formula, space group, case, theory, remark, result
2H-MoS2, P63/mmc, "(W(Mo)–N(S)) defect complex, 2H polytype, at the measured lattice, charge -1, atom: Mo with 1 N at 2.03 Å and 5 S at 2.41 to 2.42 Å, 2.0 Å from the defect", r2SCAN ΔSCF, "such values missed their lab check, which had only other elements", ΔBE(Mo 3d) vs. defect-free bulk -0.39 eV; initial-state Mo 3d binding-energy shift with respect to the pristine crystal -0.42 eV; screening contribution to the Mo 3d binding-energy shift with respect to the pristine crystal 0.03 eV
amorphous Al2O3 layer between (110)-oriented molybdenum electrodes with an additional 6.2 oxygen atoms per square nanometre, -, "Mo atom (bonded to 1 C at 2.18 Å, 1 O at 2.47 Å and 6 Mo at 2.54 to 3.19 Å; bonded to the added C; in the electrode's outer plane) at interstitial C (in the electrode's outer plane) in a stack", r2SCAN ΔSCF, "atoms' shifts narrowly missed their lab check; one small model of the interface; the stack has a lower, rebuilt form; includes a wider rearrangement of the stack", Mo 3d core-level shift relative to the same atom in the defect-free structure -0.09 eV